First-principles data

[r2SCAN+rVV10//rev-vdW-DF2] CCHCH(O)CHCCC(ads) on Ru(10-11) (remark: the same calculation in rev-vdW-DF2 missed its lab check): formation energy (against CH4(g), H2O(g) and H2(g)) = 7.55 eV
[RPBE//rev-vdW-DF2] HCO(ads) on Cl-precovered Mo(110) with an Cl areal density of 8.9 × 10^14 cm⁻², cell cross-section 1.12 nm^2 (remark: the same calculation in rev-vdW-DF2 missed its lab check on clean surfaces): formation energy (against CH4(g), H2O(g) and H2(g)) = 2.94 eV, change in adsorption energy from the clean surface (positive if weaker) = 1.98 eV
[HSE06] substitutional F at the O site in amorphous InGaZnO4 quenched at 270 K/ps, O position, pre-defect bond distances (Å): 1.90 (Ga), 1.98 (Zn), 2.05 (Zn), 2.19 (In), E_C − E_F = 0, ref. ½F2 and ½O2 (remark: a learned potential made the glass; not checked against measurements; one site in one model; includes a lasting rearrangement of the glass): formation energy (charge -1) = 0.64 eV